Calculated properties

Calculations on a Si vacancy near the interface of nitrided SiO2 on the polar faces of 4H-SiC (3.8 Å into the 4H-SiC from interface 2, the C face, (000-1), of 4H-SiC against nitrided SiO2, at a site bonded to 4 C) with HSE06 (remark: one site in one model; this method missed its lab check) yield an isotropic hyperfine constant a_iso for C-13 on the atom carrying the most spin, charge state -1 of 45.7 MHz. Calculations on C_O+H near the a-SiO2/a-InGaZnO4 interface (model 2) (in the amorphous InGaZnO4, 6.6 Å away from interface 1) with HSE06 (remark: one site in one model; the defect moves or rebonds away from this site; its depth differs with its charge; this method missed its lab check) yield an isotropic hyperfine constant a_iso for C-13 on the atom carrying the most spin, charge state +4 of 168.1 MHz.